Sc6Se5S (C2/m), neutral Sc-on-Se antisite (site 2 of 3), 36-atom host supercell, chemical potentials taken from the elemental phases; HSE06 (remark: doubtful: it includes the strain energy of another functional's geometry); defect formation energy: 6.81 eV
Au4Si(001) (C2221), 7.8 Å slab; PBEsol; surface energy: 0.95 J/m²
Ga2Cu2Y (P4/nmm); r²SCAN; lattice constant a: 4.076 Å; lattice constant c: 10.10 Å; density: 7.033 g/cm³; mean distance to the nearest neighbour: 2.547 Å; shortest distance between two atoms: 2.370 Å
CoIr3(11-20) (P-6m2), 6.7 Å slab; PBEsol; work function: 4.91 eV
ordered In0.4Ga0.6P0.4Sb0.6(010) (Cm), 6.4 Å slab; HSE06; ionization potential: 5.26 eV
AgY4 (I4/m), neutral Y self-interstitial, silver-rich, 25 atoms/cell; r²SCAN; defect formation energy: 2.38 eV
HgMg2Se3 (Cc); HSE06; shortest distance between two atoms: 2.575 Å
CaGa2Al2 (P4/nmm), (100) surface, 4.3 Å film; rVV10 (remark: doubtful: it includes the strain energy of another functional's geometry); surface energy: 0.82 J/m²
ordered CdS0.75Se0.25(010) (C2/m), 5.8 Å slab; r²SCAN; work function: 4.99 eV
Cu3Ti(0001) (P63/mmc), 8.3 Å slab; HSE06; work function: 4.38 eV
USbS(100) (P4/nmm), 6.0 Å slab; PBEsol; density of states within about 0.2 eV of the Fermi level: 1.956 states/eV per atom; spin polarisation near the Fermi level: 85.94 %; largest spin moment on one atom: 1.958 μB
NiHf2C(110) (Cmcm), 9.8 Å slab; WC (remark: doubtful: it includes the strain energy of another functional's geometry); surface energy: 2.91 J/m²